DFT results

Compound & System & Functional & Remark & Em into a neighbouring V_Ta [eV] & ΔEa vs Ta self-diffusion, vacancy hop (barrier difference − binding) [eV] \\
\hline
K at an Ta site in a-Ru37Ta37N26 & arithmetic mean over sites & DFT-r2SCAN & not checked against measurements; a learned potential made the glass; only 1 site gave a value; sites were chosen for an easy hop of the host's atom & 0.31 & -1.22 \\